Calculated properties

formula	case	theory	remark	result
InGaZnO4 in the amorphous state	In atom (bonded to 5 O; 3.48 Å from the defect) at interstitial H (charge -1; as a hydroxyl; nearest metals Zn at 2.4 Å, Zn at 2.5 Å, In at 2.6 Å, Zn at 3.0 Å and Ga at 3.4 Å)	DFT (r2SCAN)	such values missed their lab check, which had only other elements; a learned potential made the glass; metals trap two of the electrons, and in HSE06 such forms are almost never as stable as charge +1	¹¹⁵In quadrupole coupling C_Q (eQV_zz/h) 205 MHz; asymmetry parameter η of the electric field gradient tensor 0.74
amorphous In-Ga-Zn oxide (In:Ga:Zn = 2:1:1)	In atom (bonded to 5 O; 3.29 Å from the defect) at an O vacancy holding two H (charge +2; as one H on metal and a hydroxyl; the missing O was bonded to 3 In and 1 Zn; nearest metals Zn at 1.8 Å, In at 2.1 Å, In at 2.4 Å, In at 2.4 Å and Ga at 3.8 Å)	HSE06 on r2SCAN geometries	such values missed their lab check, which had only other elements; a learned potential made the glass	¹¹⁵In quadrupole coupling C_Q (eQV_zz/h) 130 MHz